Computed values

| Crystal | Space group | Case | Method | Remark | Result |
|---|---|---|---|---|---|
| Cs<sub>3</sub>ScF<sub>6</sub> | Fm-3m | - | PBEsol | - | enthalpy of formation -3.3 eV atom⁻¹ |
| TaWMo<sub>2</sub>P<sub>4</sub> | P3m1 | (11-20) surface, 6.4 Å film | optB88-vdW | doubtful: it includes the strain energy of another functional's geometry | surface energy 2.5 J/m^2 |
| Cd<sub>3</sub>Zn<sub>2</sub>S<sub>4</sub>Te | Imm2 | neutral Cd vacancy (site 1 of 3), 30-atom cell, from the pure elements | TM | doubtful: it includes the strain energy of another functional's geometry | formation energy 1.9 eV |
| Zr<sub>8</sub>Al<sub>2</sub>C<sub>3</sub>N<sub>3</sub> | P-3m1 | neutral Al vacancy, 48-atom cell, from the pure elements | r2SCAN+rVV10+SOC | doubtful: it includes the strain energy of another functional's geometry | formation energy 3.1 eV |
| Ca<sub>2</sub>CdAsSb | Cmc2<sub>1</sub> | - | TASK | - | electron effective mass 0.22 m₀ |
| InGa4P2Sb3 | Cm | S substituting for Sb (next to 2 Ga and 2 In), 1 in 9 | r2SCAN | - | ΔE<sub>sub</sub> -0.3 eV |
| Cs<sub>2</sub>Cu<sub>2</sub>SSe | Amm2 | (010) surface, 5.4 Å film | r2SCAN | - | valence band maximum below the vacuum level 2.1 eV |
| Heusler Co<sub>2</sub>FeSi | - | Al substitutional on Co, 1 in 16 | HSE06 | - | density of states N(E) averaged over approximately E<sub>F</sub> ± 0.4 eV 0.111 states/eV per atom; spin polarisation near the Fermi level 88.89 %; total spin moment per cell 48 Bohr magnetons; largest on-site spin moment 3.348 Bohr magnetons |
| TiAg<sub>2</sub>Al | - | (110) thin film, about 8 Å thick, with W for the outermost Ti | HSE06 | doubtful | density of states N(E) averaged over approximately E<sub>F</sub> ± 0.2 eV 0.635 states/eV per atom |
| CaPbTi2O6 | Amm2 | - | PBEsol | - | unit cell dimension a 3.757 Å; lattice parameter b 7.547 Å; lattice parameter c 8.773 Å |
| VCl<sub>3</sub> | P-31m | neutral vanadium vacancy, 24-atom cell | LDA | - | total spin moment per cell 7 Bohr magnetons; largest on-site spin moment 1.825 Bohr magnetons |
| In<sub>2</sub>Ga<sub>4</sub>AlAs<sub>7</sub> | R3m | - | evGW0@r2SCAN | - | theoretical largest gap near E<sub>F</sub> 0.951 eV; theoretical HOMO-LUMO energy gap ΔE<sub>HL</sub> 0.951 eV |